Task: estimate the r²SCAN+rVV10 result for one HCl molecule in low-k organosilicate glass (SiCOH) with a 1:3 CH3:Si ratio (Si30C10O55H30 supercell) (at rest in the lowest-energy site of one cell, centered 2.85 Å from the nearest atom of the pristine glass, shortest contact H–O 1.98 Å) (remark: the glass is a bond-switching model).
Answer: maximum guest harmonic frequency in the frozen-host approximation 2740 1/cm, 2nd highest harmonic frequency of the guest (host atoms fixed) 430 1/cm, ω_harm of the guest (3rd highest mode, fixed host) 330 1/cm, harmonic vibrational frequency of the guest's 4th highest mode with the glass atoms frozen 90 1/cm and harmonic vibrational frequency of the guest's 5th highest mode with the glass atoms frozen 40 1/cm

Task: estimate the rev-vdW-DF2 result for the reaction MoNF3* → MoF3* + N* on Mo/N-terminated β-Mo2N(001) (remark: this method missed its lab check).
Answer: forward activation barrier from the adsorbed reactant 1.97 eV

Q: What does PBEsol ΔSCF on r²SCAN+rVV10 geometries give for a C atom (in C4H12HfO4; bonded to 3 H and O; C-O 1.45 Å) of reacted Hf(OMe)4 (turned into C4H12FHfO4 (with F from the slab, on Si)) on β-Si3N4(0001) with 6.0 F and 6.0 NH per nm² (adsorbed at a surface density of 0.67 × 10¹⁴ per cm²) (remark: not checked against measurements; other products may be lower)?
A: The C 1s BE shift referenced to C with 3 H and one O as bonded neighbours in Hf(OMe)4 vapour is -0.16 eV.

Q: What does r²SCAN on HSE06 geometries give for B on C's site next to B on Si's site in 4H-SiC (P63mc) (4H polytype, charge -1, spin 1/2, on the hexagonal site of Si and the quasi-cubic site of C, about Cs symmetry, nucleus: C with 4 Si at 1.88 to 1.91 Å, 3.14 Å from the atom with the most spin, mean of 2 alike)?
A: The Voronoi spin population of the atom is 0.035 electrons.

Task: estimate the r²SCAN ΔSCF on r²SCAN+rVV10 geometries result for a C atom (in CO2; bonded to 2 O, and to C of the surface) of reacted CO2 (turned into C2H3O2 (with CH3 from the slab, on Si)) on α-cristobalite SiO2(101) surface with 2.4 OSi(CH3)3 and 2.4 OH groups per nm² (adsorbed at a surface density of 0.61 × 10¹⁴ per cm²) (remark: its lab check passed, but had no case like this; one of several forms of this termination; other products may be lower; less sure, as electrons probably drifted into a level that the hole pulls down).
Answer: C 1s BE (vs. E_vac of the adsorbate-free surface, one-point calibration to experiment) 294.10 eV

Task: estimate the RPBE//r²SCAN+rVV10 result for the reaction Al(Me2amd)3* + 3 H* (on O) → Al vacancy holding 3 H + Al(Me2amd)3(g) (Me2amd = N,N'-dimethylacetamidinate) at a top Al atom (originally bonded to 3 O) on bare a-Al2O3 slab (1.11 nm² surface cell) (remark: not checked against measurements; a state may be metastable; crowded by its periodic images; one patch of a glass that a learned potential made).
Answer: desorption energy of the volatile etch product -0.22 eV

Task: estimate the HSE06 ΔSCF on r²SCAN geometries result for an O atom (neighbours In at 2.10 Å (which has 5 O), In at 2.10 Å (5 O), In at 2.19 Å (6 O)) in amorphous In-Ga-Zn oxide (In:Ga:Zn = 10:1:1) (defect-free, quenched sample 2) (remark: not checked against measurements; a learned potential made the glass).
Answer: O 1s chemical shift in binding energy, referenced to the average of all O sites in the defect-free film -0.26 eV

Task: estimate the ωB97X-D3(BJ) result for the gas-phase oxidative addition PtCl2(CO) + SiH2Cl2 → PtH(SiHCl2)Cl2(CO) (remark: a species has a lower, rearranged form).
Answer: 298 K reaction entropy at 1 bar -171.8 J/(mol K) and ZPE correction to ΔH_rxn 5.5 kJ mol⁻¹

Q: What does r²SCAN ΔSCF on r²SCAN+rVV10 geometries give for a Hf atom (bonded to 12 C) of intact adsorbed HfCp2Me2 on bare Ru(0001) (coverage 0.99 per nm²) (remark: not checked against measurements; at best metastable, as a reacted form is lower; a charge-transfer final state, so the main line may lie higher; less sure for a transition metal in a compound)?
A: The core-level Hf 4f7/2 binding-energy shift (relative to Hf bonded to 12 C in gaseous HfCp2Me2, after adding the adsorbate-free surface's work function) is -0.07 eV and the final-state (screening) part of the Hf 4f7/2 shift (relative to Hf bonded to 12 C in gaseous HfCp2Me2, after adding the adsorbate-free surface's work function) is -2.00 eV.

Task: estimate the HSE06 result for Br-for-N substitution in a suspended h-BN monolayer (remark: a further charge may be stable).
Answer: stable charge state at midgap Fermi level 0.00 e, most positive stable charge state 1 e and lowest stable charge state -1 e

Q: What does HSE06 on r²SCAN geometries give for a Zn atom (bonded to 4 O; 3.76 Å from the defect) at an O vacancy holding two H (charge +2; as one H on metal and a hydroxyl; the missing O was bonded to 1 Ga and 3 Zn; nearest metals Zn at 1.8 Å, Zn at 1.9 Å, Zn at 2.7 Å, Ga at 3.1 Å and In at 3.4 Å) in amorphous InGaZnO4 (a-InGaZnO4) (remark: such values missed their lab check; a learned potential made the glass)?
A: The C_Q(⁶⁷Zn) is 29.6 MHz.

Task: estimate the r2SCAN result for wurtzite GaN with Lu on 8.33% of the cation sites ((0001) film at +1% biaxial strain, one quasi-random Ga44Lu4N48 cell) (remark: not checked against measurements).
Answer: a 3.261 Å and c 5.183 Å